Calculated properties

| Formula | Space group | Functional | Result |
|---|---|---|---|
| orthorhombic cesium sodium chloride CsNa2Cl3 | Immm, No. 71 | r2SCAN+rVV10 | electrons per atom (filled shells, Cs 5p) 6.0; band centre from the valence band top (filled shells, Cs 5p) -5.89 eV; electrons per atom (filled shells, Cl 3p) 5.8; band centre from the valence band top (filled shells, Cl 3p) -0.77 eV |
| tetragonal intermetallic Pd12ZnAl3 | P4/mmm, No. 123 | r2SCAN | absorption of a small sphere in water (400 to 700 nm) 14 μm²/μm³; absorption of a small sphere in water (700 to 1350 nm) 5.4 μm²/μm³ |